First-principles data

DFT-PBEsol predicts that the (10-10) surface of Ga₃RhIr₂Zr₃ (space group P-62m, hexagonal) (18.6 Å film) has an E_surf of 2.28 J m⁻².
DFT-r2SCAN predicts that the (11-20) surface of Ga₂InN₂As (space group P3m1, trigonal) (7.1 Å film) has an E_surf of 0.62 J m⁻².
DFT-HSE06 gives the (100) surface of Ga₃Pd (space group Cmcm, orthorhombic) (6.8 Å film) (remark: doubtful: it includes the strain energy of another functional's geometry) an E_surf of 0.88 J m⁻².
MS0 predicts that the (110) surface of Rh5Pt (space group P4/mmm) (7.6 Å film) (remark: doubtful: it includes the strain energy of another functional's geometry) has an E_surf of 2.78 J m⁻².
PET-OMat-S (machine-learned potential) predicts that the (11-20) surface of CoNi3Cu2 (space group P3m1) (3.7 Å film) has an E_surf of 2.21 J m⁻².
PET-OMat-S (machine-learned potential) gives the (110) surface of Au₃Pt (space group Pmmm, orthorhombic) (11.6 Å film) an E_surf of 0.87 J m⁻².
DFT-HSE06 gives the (10-10) surface of Sn₅Mg (space group P-62m, hexagonal) (4.9 Å film) (remark: doubtful: it includes the strain energy of another functional's geometry) an E_surf of 0.37 J m⁻².
MACE-MPA-0 (machine-learned potential) predicts that the (101) surface of SrSc2In3 (space group P4/mmm) (10.4 Å film) has an E_surf of 0.93 J m⁻².